First-principles data

compound	symmetry	method	vibrational free energy (50 K) [meV/atom]	vibrational free energy (100 K) [meV/atom]	vibrational free energy (200 K) [meV/atom]	vibrational free energy (298 K) [meV/atom]	vibrational free energy (600 K) [meV/atom]	vibrational free energy (1000 K) [meV/atom]
monoclinic RuLa2Ba4SbO12	#12	r2SCAN meta-GGA	50	47	32	9	-102	-307
MgHgTe2	P-4m2	r²SCAN+rVV10	20	11	-20	-62	-236	-526
orthorhombic SnAg2TeS2	#36	r²SCAN+rVV10	24	16	-13	-53	-219	-498
orthorhombic AuCsTe	#51	r²SCAN+rVV10	10	-2	-42	-94	-298	-629
orthorhombic Tl2GeO3	#36	r²SCAN+rVV10	49	43	22	-7	-137	-366
triclinic Ba2As6O11	#1	r2SCAN meta-GGA	59	55	41	18	-89	-287
cubic Zn4B6O12Se	#217	r2SCAN meta-GGA	105	104	99	88	27	-103
Na4GeO4	P-1	r2SCAN meta-GGA	57	55	45	26	-71	-255
tetragonal Ta3B2	#127	r2SCAN meta-GGA	59	57	47	28	-66	-247
monoclinic TaScO4	#14	r2SCAN meta-GGA	69	68	59	44	-38	-203
orthorhombic Ga3Co5	#65	r2SCAN meta-GGA	36	34	20	-5	-123	-339
cubic Ni16Hf6Si7	#225	r2SCAN meta-GGA	41	39	26	3	-110	-317
CoTeO4	P2/m	r²SCAN+U+rVV10	71	70	62	47	-35	-197
hexagonal GaSrSbO	#186	r2SCAN meta-GGA	36	31	12	-17	-150	-384
orthorhombic Sc4O	#64	r2SCAN meta-GGA	41	39	25	2	-110	-318
monoclinic Ru2TiSr6O12	#12	r2SCAN meta-GGA	55	53	41	22	-78	-266
tetragonal ThP2S6	#84	r²SCAN+rVV10	49	45	29	5	-110	-319
orthorhombic Pd3K2S4	#70	r2SCAN meta-GGA	32	27	7	-25	-163	-405
monoclinic GeSiS3	#14	r²SCAN+rVV10	47	43	28	3	-112	-322
tetragonal TaHfCrO6	#102	r²SCAN+U	70	69	61	46	-36	-198
orthorhombic UO4H2	#64	r²SCAN+rVV10	136	135	127	112	39	-105
rhombohedral Al3MnMg2S8	#166	r2SCAN meta-GGA	47	45	34	13	-90	-285
trigonal CoBiTeO6	#163	r²SCAN+U	72	70	61	45	-37	-202
WBrCl3	P-1	r²SCAN+U+rVV10	30	25	3	-30	-172	-421
trigonal Ir2MgBa3O9	#164	r2SCAN meta-GGA	56	54	43	23	-75	-262
infinite-layer FeSrO2	-	r²SCAN+U	49	47	36	15	-89	-283
monoclinic ZrCs4O4	#14	r²SCAN+rVV10	35	28	4	-31	-179	-434
DyTaO4	C2/c	r2SCAN meta-GGA	67	65	56	38	-50	-222
monoclinic CaS2C2N2	#15	r2SCAN meta-GGA	87	84	71	51	-47	-228
triclinic K4GeO4	#2	r2SCAN meta-GGA	48	44	28	3	-113	-325
orthorhombic NbAg3Te2S2	#35	r²SCAN+rVV10	27	20	-5	-41	-195	-458
tetragonal Y3C4	#128	r2SCAN meta-GGA	72	70	60	42	-48	-222